MgLaAuAl [F-43m] by optB88-vdW -> average DOS within approximately ±0.4 eV of the Fermi level 0.446 states/eV per atom
HfZrTi2O8 [Pmmm] by PBE -> ΔE_f -3.21 eV atom⁻¹
HfTiO4 (hafnium titanate) [I41md], (1 1 0) face, 7.1-Å-thick slab by PW91 -> calculated bandgap energy 2.46 eV [measured: HfTiO4 (orthorhombic, Pbcn): optical gap = 3.42 eV (film, annealed, indirect allowed transition, XPS Hf:Ti 0.38:0.62, optical absorption)]
GaBP2 [P3m1] by PBEsol -> ΔE_f -0.15 eV atom⁻¹